| formula | case | functional | remark | orientationally averaged ε∞ |
|---|---|---|---|---|
| polar Pca2₁ phase of HfO2 with 6.25 cat.% Pb and compensating vacancies on 3.12% of O sites | zero external stress, random alloy modelled by one Hf30Pb2O62 SQS | HSE06 hybrid DFT | not checked against measurements | 4.53 |
| charge-compensated Sm-doped tetragonal HfO2 (P42/nmc) with Sm on 12.5% of cation sites and vacancies on 3.12% of O sites | zero external stress, random alloy modelled by one Hf28Sm4O62 SQS | HSE06 hybrid DFT | not checked against measurements; the tetragonal cell is distorted, and is tetragonal only on average; nearer to cubic than to tetragonal | 4.38 |
| monoclinic (P21/c) Hf0.5Zr0.5O2 with B on 6.25% of the cation sites and compensating vacancies on 1.56% of the O sites | stress-free, one quasi-random Hf15Zr15B2O63 cell | r2SCAN meta-GGA | not checked against measurements | 4.54 |
| P21/c ZrO2 with 3.12% of the cations replaced by Co, charge-balanced by O vacancies at 1.56% site concentration | zero external stress, random alloy modelled by one Zr31CoO63 SQS | GGA-PBEsol | not checked against measurements | 5.32 |
| charge-compensated Ba-doped tetragonal Hf0.75Zr0.25O2 (P42/nmc) with Ba on 3.12% of cation sites and vacancies on 1.56% of O sites | zero external stress, random alloy modelled by one Hf23Zr8BaO63 SQS | DFT-LDA | not checked against measurements; the tetragonal cell is distorted, and is tetragonal only on average | 5.27 |
| P21/c Hf0.25Zr0.75O2 with 6.25% of the cations replaced by Ba, charge-balanced by O vacancies at 3.12% site concentration | zero external stress, random alloy modelled by one Zr23Hf7Ba2O62 SQS | GGA-PBEsol | not checked against measurements | 5.18 |
| tetragonal Hf0.5Zr0.5O2:Ti (P42/nmc, Ti at 6.25% of cations) | on a (111) polar-phase template at 0% epitaxial strain, in its own energetically favored orientation, one Hf15Zr15Ti2O64 quasirandom configuration | r2SCAN meta-GGA | not checked against measurements; the tetragonal cell is distorted, and is tetragonal only on average | 4.93 |
| monoclinic (P21/c) HfO2 with La on 6.25% of the cation sites and Mo on 3.12% of the cation sites | stress-free, one quasi-random Hf29La2MoO64 cell | r2SCAN meta-GGA | not checked against measurements | 4.66 |
| charge-compensated Co-doped tetragonal ZrO2 (P42/nmc) with Co on 9.38% of cation sites and vacancies on 4.69% of O sites | zero external stress, random alloy modelled by one Zr29Co3O61 SQS | HSE06 hybrid DFT | not checked against measurements; the tetragonal cell is distorted, and is tetragonal only on average | 4.63 |
| tetragonal (P42/nmc) HfO2 co-doped with 12.5 at.% La and 12.5 at.% Ta (cation basis) | zero external stress, random alloy modelled by one Hf24La4Ta4O64 SQS | r2SCAN meta-GGA | not checked against measurements; the tetragonal cell is distorted, and is tetragonal only on average | 4.75 |
| Gd- and Nb-codoped o-ZrO2 (Pca2₁), Gd at 3.12% and Nb at 3.12% of the cation sublattice | zero external stress, random alloy modelled by one Zr30GdNbO64 SQS | GGA-PBEsol | not checked against measurements | 5.55 |
| tetragonal (P42/nmc) ZrO2 co-doped with 6.25 at.% La and 3.12 at.% Mo (cation basis) | zero external stress, random alloy modelled by one Zr29La2MoO64 SQS | r²SCAN+rVV10 | not checked against measurements | 5.13 |